Simulation summary

## In3Pd2 [P-3m1], substitutional niobium impurity at the palladium site, 1 in 12
r2SCAN+rVV10 results
density of electronic states g(E) within roughly 0.4 eV on either side of the Fermi level: 0.350 states/eV per atom

## FeCo4 [P-3m1], Ru substituting for Fe, 25% Ru
r²SCAN results
density of electronic states g(E) within roughly 0.4 eV on either side of the Fermi level: 0.791 states/eV per atom
spin polarization P close to the Fermi level: -58.79 %
total spin magnetic moment of the cell: 36.31 μ_B
maximum site-projected spin moment: 2.865 μ_B

## Al3PdSc3Si2 [P31m], substitutional tin impurity at the silicon site, 1 in 6
PBEsol results
energy of substitution: 0.80 eV

## ordered In0.4Al0.6Sb [Imm2], (100)-oriented surface, 8.9 Å film
SCAN+rVV10 results
electron affinity: 3.99 eV

## Rb2KCs3S6 [Imm2]
HSE06 results
calculated E_gap: 2.80 eV

## In2AgSc3 [P-3m1]
BEEF-vdW results
remark: doubtful: it includes the strain energy of another functional's geometry
ΔEf: -0.34 eV/atom

## SrMgAg [P4/nmm], (100) surface, 9.1 Å film
HSE06 results
E_vac − EF: 2.96 eV

## Si5C7 [Pm], Al substituting for Si (site 5 of 5), 1 in 20
HSE06 results
remark: doubtful: it includes the strain energy of another functional's geometry
energy of substitution: 1.58 eV

## Mo2W5Nb [I4/mmm], neutral molybdenum on the niobium site, 32-atom cell, from the pure elements
MACE-MPA-0 (machine-learned potential) results
formation energy: 0.20 eV

## hexagonal CoS, (10-10)-oriented surface, 8.6 Å film
HISS results
calculated E_gap: 0.00 eV

## Ir5In3 [Cmmm], Zn substituting for In (next to 2 In and 10 Ir), 16.7% Zn
r²SCAN results
unit-cell parameter a: 7.413 angstrom
lattice constant b: 8.310 angstrom
unit-cell parameter c: 4.104 angstrom
average distance from the dopant site to its 12 nearest neighbors: 2.778 angstrom
relative change in volume per atom: -2.040 %

## Au8Al3 [R-3c], Pb substituting for Al (site 3 of 3), 1 in 12
r2SCAN+SOC results
remark: doubtful: it includes the strain energy of another functional's geometry
energy of substitution: 2.00 eV